Computed values

compound  method  remark  thermodynamic threshold energy at 0 K [eV]
gas-phase ion-pair dissociation e⁻ + CClI3 → CI3⁺ + Cl⁻ + e⁻  r2SCAN-D4//ωB97X-D3(BJ)  not checked against measurements  6.46
electron-impact ion-pair formation from gas-phase Pt(C2H4)(CO)2 producing Pt(C2H4)(CO)⁻ and CO⁺  ωB97M-V//ωB97X-D3(BJ)  not checked against measurements  14.87